{"formula": "(101) face of α-cristobalite (SiO2) bearing 4.9 single silanols (≡Si–OH) per square nanometre", "case": "reaction In-O-H* + InMe3 → In-O-InMe2* + CH4 (next cycle's ligand exchange; following O-H* + InMe3 → O-InMe2* + CH4 and then O-InMe2* + H2O → O-InMe(OH)* + CH4 and then O-InMe(OH)* + H2O → O-In(OH)2* + CH4; the grafted In is bonded to one O and one OH of the surface), in-plane supercell area of 1.63 nm²", "xc": "r²SCAN+rVV10", "remark": "the reference surface relaxed to a lower form; the starting fragment isn't quite the equation's; charges from the smooth valence density", "Bader atomic charge on the reacting O centre at the saddle point [e]": -1.31, "Bader atomic charge on the reacting H centre at the saddle point [e]": 0.56, "Bader atomic charge on the reacting In centre at the saddle point [e]": 1.35, "Bader atomic charge on the reacting C centre at the saddle point [e]": -0.52}
{"formula": "(001) facet of monoclinic-phase HfO2, fluorinated to 7.6 bridging F per nm²", "case": "Mo atom (bonded to 6 F, and to O of the surface) of intact adsorbed MoF6, θ = 0.95 nm⁻²", "xc": "HSE06 ΔSCF on r²SCAN+rVV10 geometries", "remark": "not checked against measurements; one of several forms of this termination; the surface is metastable, as it has a lower form; partly dissociated, with a bond stretched by over 18%; at best metastable, as a reacted form is lower; less sure, as electrons probably drifted into a level that the hole pulls down; less sure for a transition metal in a compound", "Mo 3d5/2 CLS relative to Mo coordinated to 6 F in an isolated MoF6 molecule [eV]": -2.49}
{"formula": "InAlP2", "sg": "No. 115", "case": "ruthenium at an interstitial site", "xc": "DFT-HSE06", "remark": "a lower state may be missing; this method missed its lab check on levels", "E_ZPL (electron capture, initial charge +1) [eV]": 1.21, "relaxation energy E_rel (electron capture, initial charge +1) [eV]": 0.27, "avg. phonon energy (e⁻ capture at q = +1) [meV]": 28, "lower-bound Huang-Rhys factor for capture of an electron by the defect with charge +1": 9.6, "classical electron capture barrier for charge state +1 [eV]": 0.81, "vertical emission energy for radiative electron capture by the +1 state [eV]": 0.94}
{"formula": "reaction IrCp(CO)2* → Ir(CO)2* + (Cp)* on Ir(111) precovered with 1.2 (Cp) per nm²", "case": "in-plane cell area 1.61 nm²", "xc": "rev-vdW-DF2", "remark": "this method missed its lab check on clean surfaces' barriers", "TS energy vs. gas-phase reactant [eV]": -2.83, "transition-state energy relative to that on the clean surface, both referenced to the gas phase [eV]": 0.32}
{"formula": "Si dangling bond (backed by three C) with added S near the interface of nitrided SiO2 on the polar faces of 4H-SiC", "case": "interface 1, nitrided SiO2 against the Si face ((0001)) of 4H-SiC, 0.7 Å into the 4H-SiC", "xc": "HISS", "remark": "one site in one model; shallow levels aren't counted; a lower structure may be missing; the passivant also bonds to other atoms; its depth differs with its charge", "favored charge state with the Fermi energy at the 4H-SiC VBM [e]": 1, "most stable charge state when E_F lies at the CBM of 4H-SiC [e]": -1}
{"formula": "[VOF(OH)(H2O)3]⁺/⁰ couple in water", "xc": "ωB97M-V/C-PCM//B3LYP-D4 with no outer waters and a literature proton hydration energy", "remark": "the same calculation in ωB97M-V/SMD missed its lab check", "E°_red (vs. SHE) [V]": 1.36}
{"formula": "Al(N,N'-diisopropylacetamidinate)Cl2 adsorbed on Al-terminated NiAl(100)", "case": "iPr-amd: N,N'-diisopropylacetamidinate", "xc": "r²SCAN+rVV10//rev-vdW-DF2", "remark": "the same calculation in rev-vdW-DF2 missed its lab check on binding energies", "adsorption free energy in the harmonic approximation at 200 °C and 10 Pa [eV]": -1.24, "adsorption free energy in the harmonic approximation at 300 °C and 10 Pa [eV]": -0.90, "adsorption free energy in the harmonic approximation at 400 °C and 10 Pa [eV]": -0.56}
{"formula": "monoclinic Ga2O3", "case": "carbon-on-oxygen substitution, threefold O site with two tetrahedral Ga neighbors, charge -1, 1 unpaired electron(s), no free-carrier scattering, 1×10²⁰ cm⁻³, direction-averaged", "xc": "PBEsol (partly with r²SCAN force constants) + T-matrix and Boltzmann transport", "remark": "the same calculation in r2SCAN missed its lab check on dopants that give free carriers; the defect's scattering is probably a little low; leaves out scattering by the defect's spin or reorientation; probably a little high, from the phonon mesh", "relative reduction in κ_ph (300 K) [%]": 5.7, "thermal resistivity increment ΔW (300 K) [m K/kW]": 3.5}
{"formula": "C_O near the a-HfO2/a-InGa3Zn2O8 interface", "case": "within non-crystalline InGa3Zn2O8, 1.9 Å from interface no. 1", "xc": "DFT-HSE06", "remark": "one site in one model; a metastable level; the glass itself may hold the carrier; includes a wider rearrangement of the stack; this method missed its lab check", "ε(+3/+2) − E_VBM, a-InGa3Zn2O8 [eV]": 2.41, "ε(+1/0) − E_VBM, a-InGa3Zn2O8 [eV]": 2.44}
{"formula": "InAl3P4", "sg": "P-43m", "case": "Li on In's site, an ordered alloy", "xc": "DFT-HSE06", "d_min(Li–P), q = 0 [angstrom]": 2.38, "displacement of Li from the lattice site in charge state 0 [angstrom]": 0.03, "d_min(Li–P), q = -1 [angstrom]": 2.37, "displacement of Li from the lattice site in charge state -1 [angstrom]": 0.05, "d_min(Li–P), q = -2 [angstrom]": 2.40, "displacement of Li from the lattice site in charge state -2 [angstrom]": 0.00}
{"formula": "gas-phase reaction of dicarbonyl(cyclopentadienyl)ethylruthenium with PH3 to form Ru(C2H5)(PH2)(CO)2 and cyclopentadiene", "xc": "transition-state theory with Eckart tunneling on PW6B95-D3(BJ)//ωB97X-D3(BJ)", "remark": "the same calculation in ωB97M-V missed its lab check on rates", "base-10 logarithm of the limiting high-pressure rate constant k_∞ in cm³ molecule⁻¹ s⁻¹ at 100 °C": -33.6, "base-10 logarithm of the limiting high-pressure rate constant k_∞ in cm³ molecule⁻¹ s⁻¹ at 200 °C": -29.3, "base-10 logarithm of the limiting high-pressure rate constant k_∞ in cm³ molecule⁻¹ s⁻¹ at 300 °C": -26.6, "base-10 logarithm of the limiting high-pressure rate constant k_∞ in cm³ molecule⁻¹ s⁻¹ at 400 °C": -24.6}
{"formula": "ZnSe", "case": "tin-on-zinc substitution, total spin moment of 0 μB in the +2 charge state and 1 μB in the +1 charge state", "xc": "r²SCAN + one-dimensional multiphonon theory with HSE06 coupling", "remark": "other routes probably dominate; such values missed their lab check badly, and real capture can be far faster", "direct multiphonon hole capture cross-section at 300 K, charge state +1 [cm²]": 1.4e-20}
{"formula": "monoclinic ZrO2", "sg": "No. 14", "case": "strontium-on-zirconium substitution, charge -1, spin 1/2, about C1 symmetry, nucleus: Zr with 7 O at 2.05 to 2.25 Å, 3.14 Å from the atom with the most spin", "xc": "DD-PBE0 on HSE06 geometries", "remark": "this charge is never the stable one", "e²qQ/h (⁹¹Zr) [MHz]": -20.5, "atomic spin population (Voronoi partitioning) [electrons]": -0.004}
{"formula": "Ga on As's site near the interface of Al2O3 on cation-terminated In0.5Ga0.5As(001)", "case": "4.7 Å into the In0.5Ga0.5As from interface 2, the lower cation-terminated (001) face of In0.5Ga0.5As against Al2O3, at a site bonded to 2 Ga + 2 In", "xc": "HISS", "remark": "one site in one model; not converged with the cell's size; the same calculation in HSE06 missed its lab check", "effective Hubbard correlation energy U of the defect at charge +1 [eV]": 0.20, "effective Hubbard correlation energy U of the defect at charge 0 [eV]": 0.46, "effective Hubbard correlation energy U of the defect at charge -1 [eV]": 0.36}
{"formula": "Sc–O bond cleavage in Sc(OH)2(H2O)-OSc(OH)2(H2O) (a cluster model of Sc2O3) by H2O2 in aqueous solution with the reagent's O–O bond left intact", "case": "3 additional explicit waters, etchant concentration 1 mol/L, via initial coordination of the entering group to the metal", "xc": "PBE0-D3(BJ)/SMD//B3LYP-D4", "remark": "this method missed its lab check; includes the metal's uptake of water; the metal may hold too few waters; forms with a further bridge, which can be much lower, were left out", "Gibbs free energy of the reactant complex relative to the separated reactants at 25 °C [kJ mol⁻¹]": -55.3, "Gibbs energy of activation Δ‡G for TS1 measured from the isolated reactants (formation of the Sc-O bond, 25 °C) [kJ mol⁻¹]": -32.7, "ΔG(INT1) at 25 °C relative to separated reactants (scissile bond intact, incoming non-water ligand coordinated to the metal) [kJ mol⁻¹]": -53.1, "ΔG of the second intermediate vs. separated reactants (bond intact, new ligand other than H2O on the metal, 25 °C) [kJ mol⁻¹]": -67.4, "free energy at 25 °C of the third activated complex (cleavage of the Sc-O bond) with the separated reactants taken as zero [kJ mol⁻¹]": -34.9, "free energy of the product complex with respect to the isolated reactants at 25 °C [kJ mol⁻¹]": -45.7}
{"formula": "dicobalt hexacarbonyl tert-butylacetylene adsorbed on bare Si(100), with buckled dimers (p(2×2))", "case": "not dissociated, surface concentration 0.42E14 cm-2", "xc": "r²SCAN+rVV10", "remark": "partly dissociated, with a bond stretched by over 18%", "molecular deformation energy on adsorption [eV]": 5.21}
{"formula": "non-crystalline In–Ga–Zn oxide with [In]:[Ga]:[Zn] = 4:2:3", "case": "O atom (of those within 4 Å) whose 1s level changes most at an O vacancy (charge +2)", "xc": "HSE06 ΔSCF on r²SCAN geometries", "remark": "not checked against measurements; a learned potential made the glass; without the cell's charged background, about 0.2 eV higher per unit of positive charge; some sites aren't minima in HSE06; some sites include a lasting rearrangement of the glass", "mean O 1s core-level binding-energy shift over 24 sites (relative to the O mean in the defect-free film) [eV]": 0.46, "lowest O 1s core-level shift among 24 sites, relative to the mean O 1s binding energy of the defect-free film [eV]": -1.03, "XPS binding-energy shift of O 1s from the oxygen average in the defect-free film (highest value among 24 sites) [eV]": 1.54, "ΔE_B(O 1s) relative to the O average in the defect-free film (mean of the 5 sites coordinated to 2 In, 1 Ga and 1 Zn) [eV]": 0.71, "O 1s ⟨ΔE_b⟩ over the 3 sites with bonds to 3 In (zero at the mean O binding energy of the film without defects) [eV]": 0.01}
{"formula": "S-adsorbed Nb(110) (θ = 6.5 S/nm², initially adsorbate-free surface)", "case": "surface area of 0.92 nm² per cell", "xc": "r²SCAN+rVV10", "initial mean Bader charge of surface Nb later bonded to 2 added S [e]": -0.10, "mean Bader charge of surface Nb bonded to 2 added S, after modification [e]": 0.51, "mean d(Nb–Nb) of intact back bonds, pre-modification, surface Nb receiving 2 added S [angstrom]": 2.827, "mean bond distance from surface Nb carrying 2 added S to its back-bonded Nb neighbors, intact bonds, after modification [angstrom]": 2.870}
{"formula": "ZnF2(110) with an extra ZnF2 formula unit", "case": "reaction Zn* + F* + H(Me2amd)(g) → Zn(Me2amd)* + HF(g) (Me2amd = N,N'-dimethylacetamidinate) at the added Zn atom (originally bonded to 5 F), surface area of 1.65 nm² per cell", "xc": "HSE06-D3(BJ)//r²SCAN+rVV10", "remark": "not checked against measurements", "reaction energy of ligand uptake [eV]": -0.48}
{"formula": "amorphous ternary oxide containing indium and zinc in a mole ratio of 2 to 1", "case": "O atom (neighbours Zn at 1.94 Å (which has 4 O), Zn at 1.98 Å (4 O), In at 2.04 Å (5 O); 3.44 Å from the defect) at interstitial H (charge -1; as H on metal; nearest metals Zn at 1.7 Å, In at 1.9 Å, Zn at 2.8 Å, Zn at 3.0 Å and Zn at 3.4 Å)", "xc": "LAK on r²SCAN geometries", "remark": "such values missed their lab check; a learned potential made the glass; usually not the lowest form at this charge; includes a lasting rearrangement of the glass", "C_Q (e²qQ/h) of ¹⁷O [MHz]": 4.38, "quadrupole asymmetry parameter η": 0.78}
{"formula": "anatase (TiO2)", "case": "nickel-on-titanium substitution, charge +1, spin 1/2, about Cs symmetry, nucleus: Ti with 6 O at 1.87 to 2.39 Å, 2.39 Å from the atom with the most spin", "xc": "DFT-HSE06", "remark": "hardly checked against measurements for such a metal; a lower, rearranged state exists", "⁴⁷Ti principal hyperfine coupling constant (smallest in magnitude) [MHz]": 1.26, "principal value of A(⁴⁷Ti) with the second-largest magnitude [MHz]": 1.26, "⁴⁷Ti principal hyperfine coupling constant (largest in magnitude) [MHz]": 1.33, "core spin-polarisation contribution to the ⁴⁷Ti Fermi contact term [MHz]": -0.32}
{"formula": "initially bare MgO(100), then modified (O replaced by 2 F: 8.5 per nm²)", "case": "recoil ejection of MgF from the surface, kick along the outward normal to the group MgF as a whole with ligands that it shared with its neighbours, which has 3 Mg-F, 1 Mg-O and 1 F-Mg bonds to the surface and whose Mg is outermost, 1.41 nm² cell at 0 K", "xc": "PBEsol on r²SCAN geometries", "remark": "not checked against measurements", "E_removal (neutral MgF to infinite separation, unrelaxed) [eV]": 9.58}
{"formula": "gas-phase dissociative ionization e⁻ + PdCpH → PdH⁺ + Cp + 2 e⁻", "xc": "CCSD(T)//ωB97X-D3(BJ)", "remark": "not checked against measurements", "minimum energy thermochemically required for the reaction at 0 K [eV]": 10.74}
{"formula": "SiHI3 adsorbed on Ni-terminated δ-Ni2Si(100) (axes b < a < c) precovered with 15.3 Si per nm²", "case": "1.05 nm² cell", "xc": "rev-vdW-DF2", "sum of net atomic Bader charges over the adsorbate [e]": 0.01, "adsorption-induced work function change [eV]": -0.38, "highest-frequency harmonic mode of the adsorbate [1/cm]": 2173}
{"formula": "monoclinic (P21/c) Hf0.5Zr0.5O2 with Sr on 3.12% of the cation sites and compensating vacancies on 1.56% of the O sites", "case": "clamped to the polar phase's (001) plane at -3% biaxial strain, in its own lowest orientation, one quasi-random Zr16Hf15SrO63 cell", "xc": "r²SCAN+rVV10", "remark": "not checked against measurements", "calculated bandgap energy (counting any defect levels) [eV]": 4.27}
{"formula": "substitution of NH2OH for H2O in aqueous [Co(NH2OH)2(H2O)4]²⁺ to form [Co(NH2OH)3(H2O)3]²⁺", "case": "ligand, in any protonation state: hydroxylamine", "xc": "r²SCAN-D4/SMD//B3LYP-D4 with 12 explicit outer waters", "remark": "the same calculation in ωB97M-V/SMD missed its lab check; the method's mean absolute error on like measurements is 2.9 log units", "log10 of the stability constant at 25 °C": 3.1}
{"formula": "(001)-oriented polar orthorhombic HfO2 (space group Pca2_1) between short-circuited (110)-oriented tungsten electrodes", "case": "8 cation planes thick, bcc W strained to fit the film, abrupt single-domain model, polarization counted from cubic fluorite, with 1 O removed for each outermost cation at its top interface, polarized away from the top interface", "xc": "r²SCAN+rVV10", "remark": "not checked against measurements", "change in electron barrier height at the top interface relative to the stoichiometric interface [eV]": -0.16}
{"formula": "interstitial H near the interface of Al2O3 on Ge(001)", "case": "0.9 Å into the amorphous Al2O3 from interface 1, the upper (001) face of Ge against Al2O3, bonded to 1 O at charge +1, bonded to 1 O at charge -1", "xc": "TASK", "remark": "one site in one model; a metastable level in HSE06; includes a wider rearrangement of the stack; the H stays a proton, with its electrons on the stack's own atoms; the same calculation in HSE06 missed its lab check", "thermodynamic transition level ε(+1/0) relative to the Ge valence band maximum [eV]": 0.57}
{"formula": "AlN", "case": "pair made of a calcium-on-aluminum substitution and a germanium-on-aluminum substitution, charge state +1, total spin 1/2, approximate point group C1", "xc": "r²SCAN on HSE06 geometries", "total net spin on aluminum atoms [electrons]": -0.01, "total net spin on calcium atoms [electrons]": 0.05, "total net spin on germanium atoms [electrons]": 0.00, "total net spin on nitrogen atoms [electrons]": 0.96}
{"formula": "initially bare cubic TaN(100), then modified (N replaced by 3 Cl: 5.2 per nm²)", "case": "recoil ejection of Cl from the surface, kick along the outward normal to the Cl atom, which has 4 Cl-Ta bonds to the surface and is outermost, 0.77 nm² cell at 0 K, one trajectory after a recoil of 5.059 eV", "xc": "r²SCAN molecular dynamics", "remark": "the fragment may still share charge with the slab where its flight was stopped", "rise in potential energy 10 fs into the simulation [eV]": 0.53, "rise in potential energy 21.41 fs into the simulation [eV]": 1.49, "rise in potential energy 34.43 fs into the simulation [eV]": 2.37, "rise in potential energy 46.85 fs into the simulation [eV]": 2.94, "rise in potential energy 63.48 fs into the simulation [eV]": 3.41, "rise in potential energy 80.32 fs into the simulation [eV]": 3.66}
{"formula": "diffusion of the pair of substitutional S and a vacancy on Si sites along the coincidence interface of tetragonal MoSi2(110) with two sheets of graphene", "case": "surface cell ratio 4:13, relative rotation 13.9°, residual graphene strain 2.1% / 1.8%", "xc": "rev-vdW-DF2", "remark": "the same calculation in r2SCAN missed its lab check; an idealized interface; may be too low, as the bulk's cell is small", "migration barrier in the easiest direction minus the bulk's, plus the segregation energy [eV]": -2.30}
{"formula": "SiH3CH3(ads) → SiH2CH3(ads) + H(ads) on Si-terminated TaSi2(10-12), N(CH3)2-precovered at 3.9 nm⁻²", "case": "in-plane cell area 1.53 nm²", "xc": "optB88-vdW//rev-vdW-DF2", "remark": "not checked against measurements; an adsorbed state may be short-lived; the surface itself rearranges", "energy of reaction with all species adsorbed separately [eV]": -0.69}